Computed values

PbSb2O6-type CaSb2O6 (space group #162) (under biaxial strain of +2.4% in the (10-10) plane) was studied in PBE, where its hole mass (harmonic mean over directions) equals 3.576 m_e.

Within PET-OMat-S (machine-learned potential), WMoCo5Ir (space group Amm2) (remark: without LO-TO splitting) is found to have a highest zone-center phonon of 277 cm-1.